r²SCAN gives NaCu2AsSe4 in I-42m a shear modulus G of 14 GPa and an E-modulus of 38 GPa.
r²SCAN predicts that a (11-20)-oriented surface of rhombohedral La₂MgSiO₆ in R-3, No. 148 has a surface formation energy of 1.29 J m⁻².
r²SCAN predicts that YMg2 in I4/mmm has a bulk modulus B of 41 GPa.
r²SCAN gives cubic Sc₃AgO in Pm-3m, No. 221 a shear modulus G of 71 GPa and an E-modulus of 175 GPa.